Simulation summary

crystal, system, theory, remark, lowest unoccupied energy level of the slab relative to vacuum after the reaction step and removal of any gaseous product [eV]
H-terminated Ge(111) (one H per surface Ge atom), "etch step (*Ge)SiH3 + H2O(g) → *GeH + SiH3(OH)(g) (H2O breaking the last Si-Ge back bond), 1.25 nm² cell", HSE06-D3(BJ)//r²SCAN+rVV10, "its k-points omit Γ, so the gap may be too wide", -3.05